{"formula": "Zr2Zn3Al3", "sg": "Pmmm", "case": "neutral Zr_Zn (next to 4 Al, 4 Zn and 4 Zr), 32 atoms per supercell", "xc": "HSE06 hybrid DFT", "density of states within about 0.4 eV of the Fermi level [states/eV per atom]": 0.295}
{"formula": "Co7Cu", "sg": "R-3m", "case": "Fe_Co (site 4 of 4), 3.57% Fe-doped", "xc": "DFT (PBEsol)", "density of states within about 0.4 eV of the Fermi level [states/eV per atom]": 1.046, "spin polarisation near the Fermi level [%]": -57.75, "net spin moment of the cell [μB]": 45.11, "largest spin moment on one atom [μB]": 2.512}